## non-crystalline Si₃N₄ with 4.3 surface NH₂ and 4.3 surface NH per square nanometer, reaction [C2H3O2]* + Ru(acac)3 → acac* + [C2H3O2]Ru(acac)2 (Ru(acac)3 = tris(acetylacetonato)ruthenium) at a full inhibitor layer of acetic acid (bound by AcOH + NH2* → C2H3O2* + NH3; 4.3 per nm²), less one molecule per cell,, surface cell area 1.16 nm², p = 10 Pa
transition-state theory on optB88-vdW//r2SCAN+rVV10 results
remark: not checked against measurements; its edge-sharing tetrahedra may be unusually reactive; one patch of a glass that a learned potential made; the slab has a lower form; with estimated vibrations
log10(r_net / s⁻¹) per site at 150 °C, competing reactions neglected: -29.7
log10(r_net / s⁻¹) per site at 250 °C, competing reactions neglected: -23.2
log10(r_net / s⁻¹) per site at 350 °C, competing reactions neglected: -20.0

## bare W(110), reaction Mo(NtBu)2(NMe2)2 → Mo(NtBu)2(NMe2)* + NMe2* (Mo(NtBu)2(NMe2)2 = bis(tert-butylimido)bis(dimethylamido)molybdenum) at a full inhibitor layer of (dimethylamino)trimethylsilane (bound by SiMe3(NMe2) → SiC5H14N* + ½ H2; 2.0 per nm²), less one molecule per cell,, 1.48 nm² cell, gas at 10 Pa
transition-state theory on r2SCAN+rVV10 results
remark: not checked against measurements; an unconfirmed saddle; the inhibitors move aside, over an unknown barrier; the product can fall back, so it assumes a further step that takes 1 s; with estimated vibrations
log10(r_net / s⁻¹) per site at 150 °C, competing reactions neglected: 2.9
log10(r_net / s⁻¹) per site at 250 °C, competing reactions neglected: 2.3
log10(r_net / s⁻¹) per site at 350 °C, competing reactions neglected: 2.0

## amorphous HfO₂ with 6.7 OH/nm², reaction Hf(NMe2)4 → HfC8H24N4(H)* (in which the surface's O-H bond parts, with what it took from the surface in brackets; Hf(NMe2)4 = tetrakis(dimethylamido)hafnium) at a full inhibitor layer of (dimethylamino)trimethylsilane (bound by SiMe3(NMe2) + H* → SiC3H9* + C2H7N; 2.5 per nm²), less one molecule per cell,, surface cell area 1.19 nm², p = 10 Pa
transition-state theory on optB88-vdW//r2SCAN+rVV10 results
remark: not checked against measurements; from a constrained structure, not a true saddle; one patch of a glass that a learned potential made; the product can fall back, so it assumes a further step that takes 1 s; with estimated vibrations
log10(r_net / s⁻¹) per site at 150 °C, competing reactions neglected: -2.8
log10(r_net / s⁻¹) per site at 250 °C, competing reactions neglected: -6.2
log10(r_net / s⁻¹) per site at 350 °C, competing reactions neglected: -8.5

## bare a-Al₂O₃, reaction MoCl5 → MoCl4* + Cl* at a full inhibitor layer of (dimethylamino)trimethylsilane (bound by SiMe3(NMe2) → SiC4H12N* + CH3*; 0.9 per nm²), surface cell area 1.11 nm², p = 10 Pa
transition-state theory on HSE06-D3(BJ)//r2SCAN+rVV10 results
remark: not checked against measurements; an unconfirmed saddle; one patch of a glass that a learned potential made; the product can fall back, so it assumes a further step that takes 1 s; with estimated vibrations
log10(r_net / s⁻¹) per site at 250 °C, competing reactions neglected: 2.9
log10(r_net / s⁻¹) per site at 400 °C, competing reactions neglected: -0.3
log10(r_net / s⁻¹) per site at 550 °C, competing reactions neglected: -2.8